First-principles data

TiN(111) surface with 1 ML of F at the lattice positions of the next N layer, reaction F* + MoOCl4 → Cl* + MoOFCl3, 0.93 nm² cell, gas at 10 Pa by transition-state theory on optB88-vdW//r²SCAN+rVV10 (remark: r2SCAN+rVV10 missed its lab check on sticking probabilities; a lower path may exist; a structure isn't fully relaxed; an upper limit; includes a rearrangement of the surface; its electronic state is in doubt; other bonds change too; the path was followed in a higher electronic state; the product isn't quite the equation's; the saddle may be that of another motion; with estimated vibrations) => log10 of the net rate per site in s⁻¹, ignoring competing reactions (150 °C) 3.9, log10 of the net rate per site in s⁻¹, ignoring competing reactions (250 °C) 3.0, log10 of the net rate per site in s⁻¹, ignoring competing reactions (350 °C) 2.4, log10 of the net rate per site in s⁻¹, ignoring competing reactions (450 °C) 1.9
amorphous HfO2 with 6.7 OH per 100 Å² of surface, reaction O-H* + Hf(NO3)4 → O-Hf(NO3)3* + HNO3 at a full inhibitor layer of acetic acid (bound by AcOH + OH* → C2H3O2* + H2O; 6.7 per nm²), less one molecule per cell,, 1.19 nm² cell, gas at 10 Pa by transition-state theory on r²SCAN+rVV10 (remark: not checked against measurements; a surface atom is drawn up, over an unknown barrier; from a constrained structure, not a true saddle; one patch of a glass that a learned potential made; with estimated vibrations) => log10 of the net rate per site in s⁻¹, ignoring competing reactions (150 °C) -1.8, log10 of the net rate per site in s⁻¹, ignoring competing reactions (250 °C) -0.6, log10 of the net rate per site in s⁻¹, ignoring competing reactions (350 °C) -1.1
amorphous SiO2 with 4.1 OH per nm², reaction O-[C3H9Si]* + GaMe3 → O-GaMe2* + [C3H9Si]Me (GaMe3 = trimethylgallium) at a full inhibitor layer of (dimethylamino)trimethylsilane (bound by SiMe3(NMe2) + H* → SiC3H9* + C2H7N; 2.8 per nm²), less one molecule per cell,, 1.45 nm² cell, gas at 10 Pa by transition-state theory on r²SCAN+rVV10 (remark: not checked against measurements; includes a rearrangement of the surface; one patch of a glass that a learned potential made; the slab has a lower form; with estimated vibrations) => log10 of the net rate per site in s⁻¹, ignoring competing reactions (150 °C) -20.7, log10 of the net rate per site in s⁻¹, ignoring competing reactions (250 °C) -17.2, log10 of the net rate per site in s⁻¹, ignoring competing reactions (350 °C) -14.7
bare Ru(0001), reaction HfCl4 → HfCl3* + Cl* at a full inhibitor layer of p-toluidine (bound by toluidine → C7H8N* + ½ H2; 1.9 per nm²), less one molecule per cell,, 1.57 nm² cell, gas at 10 Pa by transition-state theory on optB88-vdW//r²SCAN+rVV10 (remark: not checked against measurements; the product can fall back, so it assumes a further step that takes 1 s; with estimated vibrations) => log10 of the net rate per site in s⁻¹, ignoring competing reactions (150 °C) 3.8, log10 of the net rate per site in s⁻¹, ignoring competing reactions (250 °C) 3.3, log10 of the net rate per site in s⁻¹, ignoring competing reactions (350 °C) 2.9
pristine W(110), reaction [C4H9S]* + WOCl4 → Cl* + [C4H9S]WOCl3 at a full inhibitor layer of butanethiol (bound by BuSH → C4H9S* + ½ H2; 6.1 per nm²), 1.48 nm² cell, gas at 10 Pa by transition-state theory on r²SCAN+rVV10 (remark: not checked against measurements; from a constrained structure, not a true saddle; the adsorbed precursor is ionized, so this holds only at about one per cell; the top may be a constrained point on the way into the layer; with estimated vibrations) => log10 of the net rate per site in s⁻¹, ignoring competing reactions (250 °C) -26.8, log10 of the net rate per site in s⁻¹, ignoring competing reactions (400 °C) -21.0, log10 of the net rate per site in s⁻¹, ignoring competing reactions (550 °C) -17.3
bare Cu(111), reaction CoCp(CO)2 → Co(C5H5)(CO)* + CO* (CoCp(CO)2 = dicarbonyl(cyclopentadienyl)cobalt) at a full inhibitor layer of butanethiol (bound by BuSH → C4H9S* + ½ H2; 6.1 per nm²), 1.48 nm² cell, gas at 10 Pa by transition-state theory on r²SCAN+rVV10 (remark: not checked against measurements; from a constrained structure, not a true saddle; the final products' energy is unknown; the inhibitors move aside, over an unknown barrier; the top may be a constrained point on the way into the layer; with estimated vibrations) => log10 of the net rate per site in s⁻¹, ignoring competing reactions (150 °C) -59.5, log10 of the net rate per site in s⁻¹, ignoring competing reactions (250 °C) -48.3, log10 of the net rate per site in s⁻¹, ignoring competing reactions (350 °C) -40.6